Crystal	System	Theory	Remark	Harmonic frequency [cm-1]
α-cristobalite SiO2(101) with 4.9 single silanols per nm²	band of the O-H stretch of OH bonded to Si (one mode per cell) at the reacting site before the step B-O-H* + HfCl4 → B-O-HfCl3* + HCl (earlier: BCl3 binds at O-H and loses Cl as HCl, then H2O replaces the grafted group's Cl with OH, releasing HCl (twice)), 1.6 nm² cell	rev-vdW-DF2	such values missed their lab check in r2SCAN+rVV10	3630